LaGeBO5 (P31) by r2SCAN -> net spin moment 0.0 Bohr magnetons per atom
In₂Ga₂V₂O₁₁ (P321) by r²SCAN+rVV10 -> net spin moment 0.0 Bohr magnetons per atom
Cs₅Pd₇Sc₅Te₁₉ (P3m1) by r²SCAN+rVV10 -> net spin moment 0.0 Bohr magnetons per atom
TlCuZn₆Be₆S₁₄ (R3) by r²SCANh -> net spin moment 0.0 Bohr magnetons per atom
VRh₂ (Immm) by r2SCAN -> net spin moment 0.0 Bohr magnetons per atom
Y₈Bi₅Ge₃Te₂₄ (Cm) by r²SCAN+rVV10 -> net spin moment 0.0 Bohr magnetons per atom
Hf₂HgSnB₃ (P-3m1) by r2SCAN -> net spin moment 0.0 Bohr magnetons per atom
HfCo₂Si₂ (Pbcm) by r2SCAN -> net spin moment 0.1 Bohr magnetons per atom
Ca₃Sb₂Br₆ (R-3m) by vdW-DF3-opt2 -> net spin moment 0.0 Bohr magnetons per atom
MoTe (P2₁3) by r²SCANh -> net spin moment 0.0 Bohr magnetons per atom
Na2SrBi3ReO13 (P-3) by vdW-DF-cx -> net spin moment 0.0 Bohr magnetons per atom
LaBi2CuO4Br2 (C222) by HSE06 -> net spin moment 0.0 Bohr magnetons per atom
La₂NiSi (P2₁/m) by r2SCAN -> net spin moment 0.0 Bohr magnetons per atom
CsLa₂Ni₄As₄O₂ (I4/mmm) by r2SCAN -> net spin moment 0.0 Bohr magnetons per atom
Ba₄MnRh₄Cu (P2/m) by r²SCAN+rVV10 -> net spin moment 0.1 Bohr magnetons per atom
W3Cl2F14 (P-1) by r²SCAN+rVV10 -> net spin moment 0.0 Bohr magnetons per atom